First-principles data

Within DFT-r2SCAN, the 119Sn Mössbauer spectrum of Ba2InSnO6 in Fm-3m, no. 225 is found to have a δ(Sn) relative to CaSnO3 or SnO2 of 0.07 mm/s and a ΔEQ(Sn) of 0.00 mm/s. Within DFT-r2SCAN, CuCr4Se8 in F-43m is found to have a calculated energy gap of 0.00 eV. Within DFT-r2SCAN, Cu6GaGe in Pmm2, no. 25 is found to have an average Bader volume per Cu atom of 11.7 Å³, an average Bader volume per Ga atom of 12.9 Å³ and an average Bader volume per Ge atom of 14.7 Å³. Within r2SCAN + spin-orbit coupling, C4H6Ag2Mo4N6O13 in P-1, no. 2 is found to have an energy separation of the spin-split valence bands of 0.00 meV, an α (VB spin splitting) of 0.00 eV Å, a conduction-band spin splitting Δc of 0.00 meV and a CB spin-splitting coefficient α of 0.00 eV Å.